Methoxo(methyl)bis(methylcyclopentadienyl)hafnium adsorbed on a full inhibitor layer of 3-hexyne (bound by hexyne → C6H9* + ½ H2; 3.4 per nm²) on clean tungsten (110) surface (1.48 nm² cell, gas at 10 Pa) was studied in transition-state theory on optB88-vdW//r2SCAN+rVV10 (remark: not checked against measurements; with estimated vibrations), where its log10 θ_eq of the intact molecule at 250 °C, neglecting reactions equals -6.9.
An O atom (neighbours In at 2.05 Å (which has 5 O), In at 2.11 Å (4 O), In at 2.12 Å (6 O); 3.26 Å from the defect) at an O vacancy (charge +1; the missing O was bonded to 3 In and 1 Ga; nearest metals In at 1.8 Å, Ga at 2.0 Å, In at 2.5 Å, In at 2.6 Å and Zn at 3.2 Å) in underdense amorphous InGaZnO4 of density 5.53 g/cm³ was studied in HSE06 on r2SCAN geometries (remark: a learned potential made the glass; this form is never the stable one in HSE06), where its local s spin magnetization inside the PAW sphere equals 0.005 electrons and its p contribution to the atom's net spin in its projector augmented-wave (PAW) sphere equals 0.058 electrons.
The band of the antisymmetric Hf-Cl stretch of Cl bonded to Hf (one mode per cell) at the reacting site after the step N-H* + HfCl4 → N-HfCl3* + HCl on (101) surface of α-cristobalite SiO2 with 4.9 NH2 groups per nm² (1.6 nm² cell) was studied in GGA-PBEsol (remark: not checked against measurements; one of several forms of this termination; the product may have lower forms; less sure, as it couples to atoms that were held; rough, from few k-points), where its in-plane infrared intensity I_x + I_y per cell equals 69 km/mol.
the reaction Ru(tmm)(CO)3* → Ru(CH2C(CH)CH2)(CO)3* + H* on Ru(0001) precovered with 3.1 tmm per nm² (1.59 nm² cell, tmm: trimethylenemethane) was studied in optB88-vdW//rev-vdW-DF2 (remark: the same calculation in rev-vdW-DF2 missed its lab check on clean surfaces' barriers), where its E_TS − E_IS, with the adsorbed reactant as initial state equals 1.50 eV and its transition-state energy referenced to the vapor-phase reactant equals 0.84 eV.